Simulation summary

wurtzite GaN in P63mc, Mn on Ga's site next to Sc on Ga's site, charge -1, spin 5/2, about Cs symmetry, nucleus: Ga with 4 N at 1.90 to 1.97 Å, 3.18 Å from the atom with the most spin, mean of 2 alike by HSE06 => quadrupole coupling eQVzz/h of ⁶⁹Ga -12.5 MHz, field-gradient asymmetry η 0.16, net spin on the atom (in its Voronoi cell) 0.008 electrons, net s spin on the atom (in its PAW sphere) 0.002 electrons, net p spin on the atom (in its PAW sphere) 0.003 electrons, net d spin on the atom (in its PAW sphere) 0.002 electrons